DFT results

monoclinic ScNbS₄ (P2/m) was studied in DFT-PBEsol, where its N(E) within ~0.2 eV of E_F equals 0.141 states/eV per atom.